| formula | case | method | result |
|---|---|---|---|
| gas-phase conversion of TaBr<sub>2</sub>Cl<sub>3</sub> to TaBrCl<sub>4</sub> via protonolysis by HCl with release of HBr | - | ωB97X-D3(BJ) | Δ‡S at 298 K and 1 bar (singlet PES, referenced to separated reactants) -150.9 J/(mol K); change in zero-point energy on going from the free reactants to the singlet transition state -3.3 kJ/mol |
| protonolysis channel of the gas-phase ReCl5 + (CH3)2NNH2 reaction leading to Re(CH3N(CH3)NH)Cl4 + HCl | - | ωB97X-D3(BJ) | ΔS<sub>act</sub> at 298 K and 1 bar (triplet PES, separated reactants as reference) -193.2 J/(mol K); ZPE term in the triplet-channel enthalpy barrier referenced to infinitely separated reactants -5.7 kJ/mol |
| gas-phase abstraction Rh(MeCp)(chd) + F → Rh(cyclo[CH2CHCHCHCHCH])(MeCp) + HF | chd: 1,3-cyclohexadiene | ωB97X-D3(BJ) | ΔS‡(298 K, 1 bar) relative to separated reactants on the doublet surface -124.1 J/(mol K); zero-point energy correction to the activation enthalpy from separated reactants (doublet pathway) -13.9 kJ/mol |
| gas-phase conversion of MoI<sub>4</sub> to MoClI<sub>3</sub> via protonolysis by HCl with release of HI | - | ωB97X-D3(BJ) | ΔS<sub>act</sub> at 298 K and 1 bar (triplet PES, separated reactants as reference) -135.3 J/(mol K); ZPE term in the triplet-channel enthalpy barrier referenced to infinitely separated reactants -3.0 kJ/mol |
| homogeneous gas reaction in which GeH<sub>4</sub> and BCl<sub>3</sub> swap ligands to yield GeH<sub>3</sub>Cl and BHCl<sub>2</sub> | - | ωB97X-D3(BJ) | Δ‡S at 298 K and 1 bar (singlet PES, referenced to separated reactants) -130.4 J/(mol K); change in zero-point energy on going from the free reactants to the singlet transition state 9.2 kJ/mol |
| gas-phase conversion of Rh(CH<sub>2</sub>CHCH<sub>2</sub>)(CO)<sub>2</sub> to Rh(CH<sub>3</sub>CH<sub>2</sub>O)(CO)<sub>2</sub> via protonolysis by CH<sub>3</sub>CH<sub>2</sub>OH with release of CH<sub>3</sub>CHCH<sub>2</sub> | - | ωB97X-D3(BJ) | Δ‡S at 298 K and 1 bar (singlet PES, referenced to separated reactants) -175.2 J/(mol K); change in zero-point energy on going from the free reactants to the singlet transition state -7.1 kJ/mol |
| gas-phase protolysis Ni(CH2CHCH2)Cp + (CH3)3CNH2 → Ni((CH3)3CNH)Cp + CH3CHCH2 | - | ωB97X-D3(BJ) | Δ‡S at 298 K and 1 bar (singlet PES, referenced to separated reactants) -190.3 J/(mol K); change in zero-point energy on going from the free reactants to the singlet transition state -7.4 kJ/mol |
| protolytic elimination of HCl from WO(OH)3Cl + H2O to form WO(OH)4 in the gas phase | - | ωB97X-D3(BJ) | Δ‡S at 298 K and 1 bar (singlet PES, referenced to separated reactants) -158.8 J/(mol K); change in zero-point energy on going from the free reactants to the singlet transition state 0.2 kJ/mol |
| HfCl<sub>4</sub> + CH<sub>3</sub>C(O)OH → Hf(CH<sub>3</sub>C(O)O)Cl<sub>3</sub> + HCl (protonolysis, gas phase) | - | ωB97X-D3(BJ) | Δ‡S at 298 K and 1 bar (singlet PES, referenced to separated reactants) -166.7 J/(mol K); change in zero-point energy on going from the free reactants to the singlet transition state -11.3 kJ/mol |
| gas-phase ligand exchange Cu(dmap)2 + AlCl3 → Cu(dmap)Cl + Al(dmap)Cl2 | dmap: 1-dimethylamino-2-propoxide | ωB97X-D3(BJ) | ΔS‡(298 K, 1 bar) relative to separated reactants on the doublet surface -210.3 J/(mol K); zero-point energy correction to the activation enthalpy from separated reactants (doublet pathway) 8.9 kJ/mol |
| homogeneous gas reaction in which SiH<sub>3</sub>OCH<sub>3</sub> and BH<sub>3</sub> swap ligands to yield SiH<sub>4</sub> and BH<sub>2</sub>OCH<sub>3</sub> | - | ωB97X-D3(BJ) | Δ‡S at 298 K and 1 bar (singlet PES, referenced to separated reactants) -155.1 J/(mol K); change in zero-point energy on going from the free reactants to the singlet transition state 15.8 kJ/mol |
| gas-phase reaction of RhCl(CO) with HF giving the oxidative-addition product RhHClF(CO) | - | ωB97X-D3(BJ) | Δ‡S at 298 K and 1 bar (singlet PES, referenced to separated reactants) -129.8 J/(mol K); change in zero-point energy on going from the free reactants to the singlet transition state -0.8 kJ/mol |
| gas-phase conversion of WBr5 to W(SiHCl2)Br4 via silylation by SiH2Cl2 with release of HBr | - | ωB97X-D3(BJ) | ΔS‡(298 K, 1 bar) relative to separated reactants on the doublet surface -169.6 J/(mol K); zero-point energy correction to the activation enthalpy from separated reactants (doublet pathway) -5.8 kJ/mol |
| gas-phase silyl group transfer between NiCl<sub>2</sub> and SiHCl<sub>3</sub> producing Ni(SiCl<sub>3</sub>)Cl and HCl | - | ωB97X-D3(BJ) (ωB97X-V for some structures) | Δ‡S at 298 K and 1 bar (singlet PES, referenced to separated reactants) -150.6 J/(mol K); change in zero-point energy on going from the free reactants to the singlet transition state -5.1 kJ/mol |
| gas-phase conversion of BBr<sub>3</sub> to BBr<sub>2</sub>N(CH<sub>3</sub>)<sub>2</sub> via protonolysis by HN(CH<sub>3</sub>)<sub>2</sub> with release of HBr | - | ωB97X-D3(BJ) | Δ‡S at 298 K and 1 bar (singlet PES, referenced to separated reactants) -169.7 J/(mol K); change in zero-point energy on going from the free reactants to the singlet transition state -0.3 kJ/mol |